DFT results

crystal & space group & functional & formation energy per atom [eV atom⁻¹] \\
\hline
Li4HgN2 & R-3m & SevenNet-0 (machine-learned potential) & -0.26 \\